Computed values

Within PBEsol+D3(BJ), Bi substituting for Sn in SrSnO3 [Cmcm] (1 in 6) (remark: doubtful: the moment doesn't fit the electron count, so bands are partly filled on this k-mesh) is found to have a total spin moment m_s of the cell of 0.777 μ_B and a maximum site-projected spin moment of 0.118 μ_B.

A neutral Sn antisite on the Se site (SnSe) (7-fold site) in monoclinic Sn2SrCs2Se4 [C2/m] (27-atom cell) was studied in r²SCAN+D3(BJ)-ATM, where its total spin moment m_s of the cell equals 2 μ_B and its maximum site-projected spin moment equals 0.641 μ_B.

MnHg7S8 [P-4m2] (far pair) was studied in GGA-PBEsol, where its total spin moment m_s of the cell equals 9.926 μ_B, its maximum site-projected spin moment equals 4.048 μ_B and its pair interaction energy (negative = attractive) equals 0.017 eV.

A N-for-O substitution (NO) (4-fold site) in rhombohedral Ni2SrAs2O8 [R-3] (1 in 32) was studied in r²SCAN, where its total spin moment m_s of the cell equals 17 μ_B and its maximum site-projected spin moment equals 1.690 μ_B.